According to r²SCAN, a Zn atom (bonded to 5 O; 3.03 Å from the defect) at an O vacancy holding two H (charge +2; as one H on metal and a hydroxyl; the missing O was bonded to 3 In and 1 Zn; nearest metals Zn at 1.7 Å, In at 2.2 Å, In at 2.3 Å, In at 2.5 Å and Zn at 3.0 Å) in InGaZnO4 in the amorphous state (remark: such values missed their lab check; a learned potential made the glass) has a ⁶⁷Zn quadrupole coupling C_Q (eQV_zz/h) of 21.3 MHz and a ηQ of 0.53. According to r2SCAN-D4//ωB97X-D3(BJ), the gas-phase reaction Si(CH3)3(NHSi(CH3)3) + SiF(OSiH3)3 → SiF(CH3)3 + Si(CH3)3(NHSi(OSiH3)3) (second reactant: a molecular model of a fluoride; surface modeled: silica) (remark: not checked against measurements) has a ΔH of reaction at 298 K of -21.9 kJ/mol. According to r2SCAN+rVV10, a 4-layer stack of H-MoTe2 in AbA BcB CaC AbA stacking (sites lettered from the bottom, anions in capitals, doped by two symmetric gates, carriers at 300 K, atoms held fixed, steps are vacuum above minus below, each extrapolated to the plane midway between the outermost atoms) (remark: this method missed its lab check) has an electrostatic potential step Δφ at a 2D electron density of 3×10¹³ cm⁻² of -25.1 mV. At the LDA level, BaZrO3 in its perovskite form (single-domain (111) film, -2% epitaxial strain, P-1 phase, pseudocubic setting a ≤ b ≤ c, T = 0 K, fixed strain) (remark: not checked against measurements) shows a lowest principal static dielectric constant of 36.8, a middle eigenvalue of the static dielectric tensor of 42.1 and a maximum static dielectric eigenvalue ε_max of 43.0. According to RPBE//rev-vdW-DF2, MoF2(a) → MoF(a) + F(a) on the Mo(110) surface with a preadsorbed carbon density of 10.7 atoms/nm² (surface cell area 1.12 nm²) (remark: the surface itself rearranges; the layer rearranges into a lower form than its reference; the layer has a lower arrangement that the search missed; the layer rearranges into a higher form than its reference, and a lower one may exist; may include a further rebuilding of the surface; the saddle is mainly another motion than the bond's breaking) has an Ea,rev (from separately adsorbed products) of 0.22 eV. According to optB88-vdW//r2SCAN+rVV10, the reaction N-H* + RuO4 → N-RuO3(OH)* on β-Si3N4(0001) with 6.0 Si-H/nm² and 6.0 NH/nm² (1.50 nm² supercell) (remark: r2SCAN+rVV10 missed its lab check on barriers; an electron probably moves on adsorption) has a ΔE‡ (from the adsorbed state) of 1.68 eV. At the RPBE//rev-vdW-DF2 level, Si(CH3)2(OC(CH3)(CHC(CH3)(O)))* → Si(CH3)(OC(CH3)(CHC(CH3)(O)))* + CH3* on the Co(0001) surface shows an activation energy from the adsorbed reactant of 0.80 eV. At the PBE0-D3(BJ) level, the gas-phase reaction MgCp(NMe2) → MgCp + NMe2 shows a length of the Mg-N bond to the dissociating ligand before dissociation of 1.897 Å, a Wiberg-Mayer bond order to the leaving group (total) of 0.41, a relaxed bond force constant k_relaxed for the bond that dissociates of 261 N/m, an atoms-in-molecules (AIM) charge on the leaving ligand in the reactant of -0.85 e and a ΔE_elec for dissociation into unrelaxed fragments of 272 kJ/mol.